First-principles data

NbCuTe₂(001) slab (P2₁/m), 6.9-Å-thick slab
functional: HISS
theoretical band gap: 0.00 eV

Au₂Cu(001) slab (Pnma), 8.3-Å-thick slab
functional: PBEsol
surface energy: 1.35 J/m2

MoSi2-type Au2Al (I4/mmm), (101) surface, 15.6 Å film
functional: MS0
theoretical band gap: 0.00 eV
expt.: bulk Au2Al (phase not stated): band gap 0 eV (metallic, no gap)

CaAl₂SiO₆ (Cc), germanium replacing aluminum (4-fold site), on 1 of 8 sublattice sites
functional: r2SCAN+D3(BJ)
net spin moment of the cell: 1 μB
largest spin moment on one atom: 0.165 μB

Y₅Co₂Cu (Fmmm), neutral boron interstitial, supercell of 32 atoms
functional: HSE06
density of states within about 0.4 eV of the Fermi level: 0.701 states/eV per atom

Ti₁₂InSn₃ (Pmmm)
functional: HSE06
density of states within about 0.4 eV of the Fermi level: 1.149 states/eV per atom

Ru₂Ni₃Cu₂(11-20) slab (R-3m), 5.2-Å-thick slab
functional: PBEsol
density of states within about 0.2 eV of the Fermi level: 1.474 states/eV per atom
spin polarisation near the Fermi level: -50.79 %
largest spin moment on one atom: 0.754 μB

Ru₂Pt₂NiAl₅ (P4/mmm), neutral aluminum-on-platinum antisite defect, supercell of 40 atoms
functional: r2SCAN+SOC
density of states within about 0.4 eV of the Fermi level: 0.353 states/eV per atom

Ni₂AuCuSn₄(10-10) slab (P-3m1), 10.5-Å-thick slab
functional: r2SCAN+rVV10
density of states within about 0.2 eV of the Fermi level: 0.528 states/eV per atom

Ti₆VFe₂Pt₃N₃ (C2/m)
functional: r²SCAN
volume: 13.0 Å³/atom

TiV₂, thin film exposing the (10-10) face, thickness of about 13 Å, with substitution of the outermost V by Ta
functional: r²SCAN
density of states within about 0.2 eV of the Fermi level: 1.663 states/eV per atom

ordered PbS₀.₂Se₀.₄Te₀.₄(010) slab (C2/m), 6.6-Å-thick slab
functional: r²SCAN
remark: doubtful: the gap is so narrow that the bands may be crossed or inverted
theoretical band gap: 0.06 eV

Cd3HgGe2Te8 (C2)
functional: r²SCAN
hole mass (harmonic mean over directions): 0.272 m_e
energy of mixing from Hg2GeTe4 and Cd2GeTe4 in the I-42m structure: 0.635 meV/atom

PtAu₃(110) slab (Pmmm), 11.6-Å-thick slab
functional: r2SCAN+SOC
density of states within about 0.2 eV of the Fermi level: 0.392 states/eV per atom

MgCu2SnTe4 (P-42m), neutral Te-on-Sn antisite, 32-atom cell, from the pure elements
functional: r²SCAN
formation energy: 1.54 eV

IrRhZnAl (F-43m), silver replacing rhodium, on 1 of 8 sublattice sites
functional: r2SCAN+rVV10
density of states within about 0.4 eV of the Fermi level: 0.244 states/eV per atom